## aqueous cleavage of the Si-N bond of SiF2-NH in the ring SiF2NH(SiH2NH)2 (a cluster model of silicon nitride) by F⁻, 3 further explicit waters, etchant at 1 mol/L, associative path
ωB97M-V/C-PCM//B3LYP-D4 results
remark: this method missed its lab check; ωB97M-V's Si-N barriers are far below those from measured etch rates
effective activation Gibbs energy at 25 °C (maximum rise above the lowest preceding minimum, reactants included): 65.8 kJ mol⁻¹
log10 of the Eyring rate constant per bond (s⁻¹) at 25 °C and 1 M etchant: 1.3

## wet-etch step in which H2SO4 in water breaks the Si-O bond of the SiO2 cluster model Si(OH)2F-OSiH3, 3 further explicit waters, etchant at 1 mol/L, its parts already together, associative path
PBE0-D3(BJ)/SMD//B3LYP-D4 results
remark: this method missed its lab check
effective activation Gibbs energy at 25 °C (maximum rise above the lowest preceding minimum, reactants included): 71.0 kJ mol⁻¹
log10 of the Eyring rate constant per bond (s⁻¹) at 25 °C and 1 M preassociated etchant: 0.4

## oxidation of the Ge–Si bond in the SiGe cluster model Ge(SiH3)2F-SiH3 by HO2⁻ in water, 3 further explicit waters, etchant at 1 mol/L, multistep oxidation
ωB97M-V/C-PCM//B3LYP-D4 results
remark: this method missed its lab check; ωB97M-V's barriers for Ge and SiGe are far above those from measured etch rates
Gibbs free energy of activation ΔG‡ at 25 °C for the greatest climb from the reactants or any previously reached minimum (whether or not on the path): 33.6 kJ mol⁻¹
log10 of the Eyring rate constant per bond (s⁻¹) at 25 °C and 1 M etchant: 6.9

## wet-etch step in which aqueous NH2OH, reacting through its O, breaks the Si-O bond of Si(OH)3-OSiH3 (cluster model for SiO2), 3 further explicit waters, etchant at 1 mol/L, associative path
ωB97M-V/SMD//B3LYP-D4 results
remark: this method missed its lab check
effective activation Gibbs energy at 25 °C (maximum rise above the lowest preceding minimum, reactants included): 86.7 kJ mol⁻¹
log10 of the Eyring rate constant per bond (s⁻¹) at 25 °C and 1 M etchant: -2.4
log_10 of the second-order transition-state theory rate constant per bond in M⁻¹ s⁻¹ (25 °C, dilute limit): -2.4

## Si–O bond cleavage in Si(OSiH3)2(OH)-OH (a cluster model of SiO2) by HF together with H3O⁺ in aqueous solution, 3 further explicit waters, etchant at 1 mol/L, its parts already together, associative path
ωB97M-V/SMD//B3LYP-D4 results
remark: this method missed its lab check
effective activation Gibbs energy at 25 °C (maximum rise above the lowest preceding minimum, reactants included): 66.5 kJ mol⁻¹
log10 of the Eyring rate constant per bond (s⁻¹) at 25 °C and 1 M preassociated etchant: 1.1

## aqueous cleavage of the Si-Si bond of Si(OSiH3)2(SiH3)-SiH3 (a cluster model of silicon under its native oxide) by F⁻, 3 further explicit waters, etchant at 1 mol/L, associative path
PBE0-D3(BJ)/SMD//B3LYP-D4 results
remark: this method missed its lab check; rough, as its top isn't a saddle
effective activation Gibbs energy at 25 °C (maximum rise above the lowest preceding minimum, reactants included): 73.9 kJ mol⁻¹
log10 of the Eyring rate constant per bond (s⁻¹) at 25 °C and 1 M etchant: -0.2

## the aqueous cleavage of the Si-O bond of Si(OH)2F-OSiH3 (a cluster model of SiO2) by acetic acid, 3 further explicit waters, etchant at 1 mol/L, associative path
ωB97M-V/C-PCM//B3LYP-D4 results
remark: this method missed its lab check
effective activation Gibbs energy at 25 °C (maximum rise above the lowest preceding minimum, reactants included): 78.3 kJ mol⁻¹
log10 of the Eyring rate constant per bond (s⁻¹) at 25 °C and 1 M etchant: -0.9

## hydrolysis of the Ge–Si bond in the SiGe cluster model Ge(OH)3-SiH3 by H2O in aqueous solution, 3 further explicit waters, in pure water, an alternative to the lowest path found, direct path with no adduct
PBE0-D3(BJ)/SMD//B3LYP-D4 results
remark: this method missed its lab check; ωB97M-V's barriers for Ge and SiGe are far above those from measured etch rates
effective activation Gibbs energy at 25 °C (maximum rise above the lowest preceding minimum, reactants included): 165.3 kJ mol⁻¹